ordered Sn$_{0.5}$Ge$_{0.25}$Si$_{0.25}$ in R3m; r²SCAN+rVV10; volume: 27.9 Å³/atom